First-principles data

| Compound | Symmetry | Functional | Result |
|---|---|---|---|
| MgSiTeO6 | P-31c | DFT-r2SCAN | EFG V_zz (Mg) -0.22 ×10²¹ V/m²; EFG asymmetry parameter η at the Mg site 0.00; size of the Mg NMR quadrupolar coupling C_Q 1.08 MHz; highest nuclear quadrupole resonance frequency of magnesium 0.324 MHz; EFG V_zz (Si) 0.53 ×10²¹ V/m²; EFG asymmetry parameter η at the Si site 0.00 |
| Mg2Na2O3 | P2_1/c, monoclinic | DFT-r2SCAN | EFG V_zz (Na) 2.15 ×10²¹ V/m²; EFG asymmetry parameter η at the Na site 0.13; size of the Na NMR quadrupolar coupling C_Q 5.42 MHz; highest nuclear quadrupole resonance frequency of sodium 2.72 MHz; EFG V_zz (Mg) 1.74 ×10²¹ V/m²; EFG asymmetry parameter η at the Mg site 0.49 |
| Ni3Ir | Pm-3m | DFT-r2SCAN | distance between the nearest nickel and iridium atoms 2.54 Å; shortest Ni–Ni distance 2.54 Å |
| FeNa4O3 | Cc, monoclinic | r2SCAN+U | effective mass of conduction electrons along a direction inclined 7° to the reciprocal lattice vector a* 0.57 m_e; effective electron mass in the b direction 0.64 m_e; m_e* (7° from [001]) 0.75 m_e |
| Bi5Ba | Immm, orthorhombic | r2SCAN+rVV10 | bandwidth of hyperbolic dispersion 0.00 eV; mean interband ε″ (800–2500 nm) 48 |
| Pd4HfCa3 | P4/mmm, tetragonal | DFT-r2SCAN | plasma frequency 4.11 eV; Fermi velocity v_F (rms) 5.57 ×10⁵ m/s; ρ_0λ product 17.3 ×10⁻¹⁶ Ω m²; lowest plasma frequency ω_p 2.98 eV; largest principal value of ω_p 4.58 eV; ρλ product along the best axis 14.6 ×10⁻¹⁶ Ω m² |
| AuSnSb2 | Cmmm | r2SCAN+rVV10 | unscreened free-electron (Drude) plasma energy 8.34 eV; lowest bare plasma energy over all polarisations 8.10 eV; ħω of the lowest plasmon 14.63 eV; localized surface plasmon resonance quality factor −ε_1/ε_2 at 633 nm 2.1; solar absorptance of an opaque sample 13 %; luminous transmittance of a 10 nm thick film 17 % |
| SnAl5La5 | P-6m2, hexagonal | DFT-r2SCAN | (ρλ)_max (worst transport axis) 31.8 ×10⁻¹⁶ Ω m² |
| NbO2 | C2 | DFT-r2SCAN | 400–700 nm absorption cross section per volume of a sphere in water in the small-particle limit 11 μm²/μm³; 700–1350 nm absorption cross section per volume of a sphere in water in the small-particle limit 12 μm²/μm³ |
| LaLi2KCl6 | R3, rhombohedral | r2SCAN+rVV10 | size of the La NMR quadrupolar coupling C_Q 36.8 MHz; highest nuclear quadrupole resonance frequency of lanthanum 7.88 MHz |
| CmSbBr6 | C2 | r2SCAN+rVV10 shifted to the HSE06 gap | refractive index at 589 nm normal to the ab plane 2.16; refractive index along the a axis at 589 nm 2.22; refractive index for 589 nm light polarised parallel to the b-axis 2.22 |
| Na3NdAc2Te6 | C2/m | r2SCAN+rVV10 | distance between the nearest neodymium and tellurium atoms 3.20 Å; distance between the nearest sodium and tellurium atoms 3.24 Å; distance between the nearest actinium and tellurium atoms 3.29 Å |
| BiAuCa4O | I4mm, tetragonal | r2SCAN+rVV10 | shear modulus 22.5 GPa; Young's modulus E 58.5 GPa; Poisson coefficient 0.30; crystallographic density D_x 5.53 g/cm^3; bulk modulus (K) 47.7 GPa; universal elastic anisotropy index 0.76 |
| NiMn5O4(BO3)2 | Pmc21 | r2SCAN+U | EFG V_zz (Ni) -4.20 ×10²¹ V/m²; EFG asymmetry parameter η at the Ni site 0.06; size of the Ni NMR quadrupolar coupling C_Q 16.4 MHz; highest nuclear quadrupole resonance frequency of nickel 8.23 MHz |
| Cs2BO3 | P6_3/mmc, hexagonal | DFT-r2SCAN | CBM effective mass 11.00 m_e |
| SnPd6SbTe | I4mm, tetragonal | DFT-r2SCAN | (ρλ)_max (worst transport axis) 58.1 ×10⁻¹⁶ Ω m² |
| CuPd4Mg5 | P4/mmm, tetragonal | DFT-r2SCAN | (ρλ)_max (worst transport axis) 11.8 ×10⁻¹⁶ Ω m² |
| C3H6N4O3 | C2/c, monoclinic | r2SCAN+rVV10 | effective electron mass in the b direction 4.0 m_e; effective mass of conduction electrons along a direction inclined 11° to the reciprocal lattice vector a* 5.4 m_e; m_e* (11° from [001]) 15 m_e |
| Nb2CoMg2O8 | C2/c, monoclinic | r2SCAN+U | CBM effective mass 3.80 m_e |
| ZrTa2Ga2 | P4/mbm | DFT-r2SCAN | electronic density of states N(E_F) with SO coupling 0.54 per eV per atom |
| Fe2LiNaP2 | P4mm, tetragonal | DFT-r2SCAN | calculated E_gap 0.0 eV |
| AuLiI4 | P2_1/c, monoclinic | r2SCAN+rVV10 | Pugh's ductility index (B/G) 2.01; v_l 2.19 km/s; v_t 1.20 km/s; average sound velocity 1.34 km/s; θ_Debye 124 K; κ_L,min 0.25 W/(m K) |
| UHgTl2Br6 | P1, triclinic | r2SCAN+U | m_e* (DOS) 12 m_e; conduction-band effective DOS at 300 K 1e+21 cm^-3; splitting between the lowest CB and the next like-spin CB 0.00 eV; energy offset to the CBM of the other spin channel 0.97 eV; hole effective mass m_h* 3.9 m_e; density-of-states mass m_d* for holes 3.8 m_e |
| Ti12AuIn3 | P4/mmm | DFT-r2SCAN | magnetization 0.69 T; spin polarization P at the Fermi energy 50 % |